Simulation summary

With HSE06 hybrid DFT, we obtain for double perovskite Ba2NiMoO6 (111) (top layer a half-occupied layer of Ni, then BaO3, from the bulk band edges) an E_vac − E_CBM of 1.86 eV.
Calculations on tetragonal perovskite SrSnO3 (110) (top layer O, then Sn2O2, from the bulk band edges) with HSE06 hybrid DFT yield an E_vac − E_CBM of 3.31 eV.
Calculations on CuNbO3F (001) (space group P-1, no. 2) (top layer O, then O and Cu, from the bulk band edges) with r2SCAN meta-GGA yield an E_vac − E_CBM of 4.91 eV.
With HSE06 hybrid DFT, we obtain for the (010) surface of SrIn2Se4 (space group Fddd) (ending in half a plane of Sr over Se, In2Se2, Se, Sr and Se, from the bulk band edges) an E_vac − E_CBM of 2.46 eV.
With HSE06 hybrid DFT, we obtain for the (100) surface of C22H34Co2N2O20 (space group P-1) (ending in O (out of CO) over half a plane of H, CO, O, half a plane of H, H, C (out of CO) and C, from the bulk band edges) an E_vac − E_CBM of 3.20 eV.
With HSE06 hybrid DFT, we obtain for Sc2Te3 (010) (space group Fddd, no. 70) (top layer Sc2Te3, then Sc2Te3, from the bulk band edges) an E_vac − E_CBM of 4.44 eV.
With HSE06 hybrid DFT, we obtain for AgF (10-10) (space group P63/mmc, no. 194) (top layer a half-occupied layer of F, then Ag, from the bulk band edges) an E_vac − E_CBM of 5.69 eV.
Calculations on TiFeRhAl (110) (space group F-43m, no. 216) (top layer TiFeRhAl, then TiFeRhAl, from the bulk band edges) with HSE06 hybrid DFT yield an E_vac − E_CBM of 3.33 eV.
With HSE06 hybrid DFT, we obtain for the (001) surface of CaCu2O4 (space group Pmna) (ending in half a plane of O over Cu, from the bulk band edges) an E_vac − E_CBM of 5.57 eV.
Calculations on KAsO3 (010) (space group P212121, no. 19) (top layer O, then O, from the bulk band edges) with HSE06 hybrid DFT yield an E_vac − E_CBM of 3.73 eV.
Calculations on the (0001) surface of MnPd2O6 (space group P-31m) (ending in 3 O over MnPd2, from the bulk band edges) with r2SCAN+rVV10 yield an E_vac − E_CBM of 6.69 eV.
Calculations on In2(C2O4)(SeO3)2·4H2O (001) (space group P-1, no. 2) (top layer O, then O and H, from the bulk band edges) with r2SCAN+rVV10 yield an E_vac − E_CBM of 3.09 eV.
With HSE06 hybrid DFT, we obtain for the (10-11) surface of Te (space group R-3) (ending in Te over Te, Te, Te and Te, from the bulk band edges) an E_vac − E_CBM of 4.15 eV. Experimentally, Te (hexagonal, P3121) has an electron affinity of 4.44 eV.
With r2SCAN meta-GGA, we obtain for the (010) face of Na3Th(PO4)(P2O7) (space group P-1, no. 2) (top layer O, then a half-occupied layer of Na and O, from the bulk band edges) an E_vac − E_CBM of 1.31 eV.
Calculations on Ca2GaRuO6 (001) (space group P21/c, no. 14) (top layer Ca2O2, then 2 O, from the bulk band edges) with HSE06 hybrid DFT yield an E_vac − E_CBM of 2.45 eV.
With r2SCAN meta-GGA, we obtain for Ba2BiTaO6 (001) (space group C2/m, no. 12) (top layer a half-occupied layer of Bi, then O, from the bulk band edges) an E_vac − E_CBM of 0.47 eV.
Calculations on Gd3Y13O24 (001) (space group C2, no. 5) (top layer O, then YO, from the bulk band edges) with r2SCAN meta-GGA yield an E_vac − E_CBM of 0.78 eV.
With r2SCAN+U, we obtain for NiMn(SeO4)2 (10-11) (space group P-3m1, no. 164) (top layer a half-occupied layer of Ni, then 2 O, from the bulk band edges) an E_vac − E_CBM of 5.59 eV.
With HSE06 hybrid DFT, we obtain for YSc3(BO3)4 (10-11) (space group R32, no. 155) (top layer 2 O, then Sc, from the bulk band edges) an E_vac − E_CBM of 1.53 eV.
Calculations on scheelite ThGeO4 (101) (top layer O, then Ge, from the bulk band edges) with r2SCAN meta-GGA yield an E_vac − E_CBM of 2.83 eV.
Calculations on the (110) face of diopside (CaMgSi2O6) (top layer O, then Mg, from the bulk band edges) with r2SCAN meta-GGA yield an E_vac − E_CBM of 1.78 eV.
Calculations on ordered AgIn0.5Ga0.5TeSe (20-1) (space group C2, no. 5) (top layer AgInTe2, then AgGaSe2, from the bulk band edges) with HSE06 hybrid DFT yield an E_vac − E_CBM of 4.57 eV.
Calculations on the (102) surface of Ba2In5P5 (space group Pnma) (ending in 2 In over 2 P, from the bulk band edges) with HSE06 hybrid DFT yield an E_vac − E_CBM of 2.78 eV.
Calculations on the (0001) surface of BaCa(CO3)2 (space group P321) (ending in half a plane of Ca over CO3, from the bulk band edges) with r2SCAN meta-GGA yield an E_vac − E_CBM of 0.38 eV.